First-principles data

r2SCAN run on (101)-oriented tetragonal KNbF6 surface (#132) finished: surface energy σ = 0.18 J/m²
r2SCAN run on tetragonal Nd2ScSi2 (#127) finished: compression modulus = 79 GPa
r2SCAN+rVV10 with HSE06 band edges run on cubic GaAs(111)B/hexagonal BaAgP(0001) finished: hole barrier from GaAs into BaAgP = -0.180 eV, electron barrier from BaAgP into GaAs = 0.391 eV
r2SCAN with HSE06 band edges run on Gd3Si5/Ge(110) interface (remark: 4f levels left out) finished: electron barrier height = 0.593 eV, hole barrier height = 0.0596 eV
HSE06 with r2SCAN's spin-orbit shift run on LaOCl/WS2 bilayer finished: calculated bandgap of WS2 = 2.04 eV, calculated bandgap of LaOCl = 5.90 eV
r2SCAN run on tetragonal Mg2Ir5GeB2 (#127) finished: net magnetic moment μ = 0.00 μ_B/atom
r2SCAN+rVV10 run on trigonal NiTe2(0001)/cubic Pt(111) stack finished: work per unit area to separate the interface into two free surfaces = 2.20 J/m², minimum interfacial distance = 2.56 Å, CPD = -1.17 eV
r2SCAN+rVV10 with HSE06 band edges run on Sb(0001) coating on Al2O3(01−12) (corundum type) finished: electron barrier height = 4.83 eV
r2SCAN+rVV10 with HSE06 band edges run on cubic InP(110)/cubic GaSb(110) finished: hole barrier from InP into GaSb = -1.06 eV, electron barrier from GaSb into InP = -0.296 eV
r2SCAN+rVV10 run on tetragonal Zr2Ge2SbTe (#99) finished: shear modulus = 65 GPa, Young's modulus E = 161 GPa
r2SCAN run on monoclinic Sc4ZrO (#12) (remark: the crystal is unstable) finished: energy released on reaction with solid magnesium = 0.63 eV per Mg atom
HSE06+SOC run on junction between InxAl1−xAs (x = 0.75) and InxAl1−xAs (x = 0.25), (001) orientation, at the in-plane lattice constant of InP finished: electron barrier from In0.75Al0.25As into In0.25Al0.75As = 0.629 eV, hole barrier from In0.75Al0.25As into In0.25Al0.75As = 0.246 eV, calculated bandgap of In0.75Al0.25As = 0.878 eV, calculated bandgap of In0.25Al0.75As = 1.75 eV